First-principles data

PBEsol gives a neutral O vacancy (Vac_O) (3-fold site) in Mn₂V₂O₇ in C2/m (33-atom cell, from the pure elements) a defect formation energy of 4.50 eV.
SevenNet-l3i5 (machine-learned potential) predicts that a neutral P vacancy (next to 2 Al and 2 Ga) in Ga4AlP3As2 in Cm (30-atom cell, from the pure elements) has a defect formation energy of 3.31 eV.